| compound | space group | case | method | remark | valence band maximum below the vacuum level [eV] |
|---|---|---|---|---|---|
| AgI | P4/nmm | (001) surface | r²SCAN+rVV10 | - | 5.11 |
| DyCsTe4 | P4/nbm, no. 125 | (001) slab | r²SCAN+rVV10 | 4f levels left out | 1.10 |